| Crystal | Symmetry | System | Theory | Remark | Result |
|---|---|---|---|---|---|
| CsAuNH3 | C2/c, monoclinic | Ba incorporated on the Cs sublattice, 1 out of 8 | DFT (r2SCAN) | doubtful | computed width of the largest electronic gap close to EF 0.604 eV |
| UPtAl (10-10) surface | P-62m, hexagonal | t_film = 11.9 Å | DFT-LDA | doubtful: it includes the strain energy of another functional's geometry | γ_surf 2.02 J/m² |
| MoCo2Ni | Fmmm | - | r²SCAN+rVV10 | - | near-Fermi-level density of states (DOS, window half-width ≈ 0.4 eV) 1.105 states/eV per atom |
| Ga3AlN3P | Pm, monoclinic | O incorporated on the N sublattice (site 1 of 3), 1 out of 12 | DFT (PBEsol) | - | substitution energy -1.13 eV |
| Cu3ZnAl2 | Imma, orthorhombic | - | DFT-LDA | - | near-Fermi-level density of states (DOS, window half-width ≈ 0.4 eV) 0.189 states/eV per atom |
| LuPd2Si2 | I4/mmm, tetragonal | neutral Pd self-interstitial, periodic cell with 25 atoms | DFT (r2SCAN) | - | near-Fermi-level density of states (DOS, window half-width ≈ 0.4 eV) 0.416 states/eV per atom |
| NaMgCuF6 (11-20) surface | P312, trigonal | t_film = 5.1 Å | DFT (r2SCAN) | doubtful: the run may have ended in a false, metastable or unconverged electronic or spin state | largest local spin magnetic moment μ_spin 0.063 μB |
| SrAlSi2 | P-3m1, trigonal | Sn incorporated on the Al sublattice, doped with 5.56% tin | r²SCAN+D3(BJ)-ATM | - | near-Fermi-level density of states (DOS, window half-width ≈ 0.4 eV) 0.172 states/eV per atom |
| RuPd2NiGe2 (001) surface | P4_2/nmc, tetragonal | t_film = 6.4 Å | DFT (r2SCAN) | - | average nearest-neighbour interatomic distance 2.535 angstrom; distance between the top and bottom atomic planes of the slab 4.213 angstrom; smallest interatomic separation 2.476 angstrom |
| Rb2KOCl (110) surface | Cmcm, orthorhombic | t_film = 11.8 Å | HSE12s | - | computed minimum direct band gap 1.805 eV |
| Fe5PtPdNi3 | P4mm | (110) surface, 5.5 Å film | DFT (r2SCAN) | doubtful | spin polarization near EF -63.91 % |
| TiPd14Sn | P4/mmm, tetragonal | - | DFT (PBEsol) | - | near-Fermi-level density of states (DOS, window half-width ≈ 0.4 eV) 1.016 states/eV per atom |
| BiSb3Se4Te2 | Cm, monoclinic | - | rVV10 | - | atomic volume 30.6 Å³/atom |
| ordered Y2Si1.5Ge0.5O7 | P2_1, monoclinic | - | hybrid DFT (HSE06) | - | shear modulus (VRH average) 68.63 GPa; VRH-averaged elastic modulus E 179.1 GPa; energy relative to the composition-weighted average of Y2Ge2O7 and Y2Si2O7 in their P43212 forms 1.914 meV/atom; VRH Poisson's ratio 0.305; speed of sound (longitudinal, polycrystalline) 7.377 km s⁻¹; transverse wave speed cT in a polycrystalline solid 3.909 km s⁻¹ |
| Ti3Nb3Al10 | Cmmm, orthorhombic | neutral Al vacancy (next to 6 Al, 2 Nb and 4 Ti), periodic cell with 32 atoms | DFT (r2SCAN) | - | avg. 1NN radial relaxation around the defect (+ outward, − inward) -0.007 angstrom; maximum host-atom displacement 0.079 angstrom |
| ZrSe | P6_3/mmc, hexagonal | - | PET-OMat-S (machine-learned potential) | - | C44 118.3 GPa; VRH Poisson's ratio 0.216; speed of sound (longitudinal, polycrystalline) 5.784 km s⁻¹; transverse wave speed cT in a polycrystalline solid 3.482 km s⁻¹; θD from the mean sound velocity 422.5 K |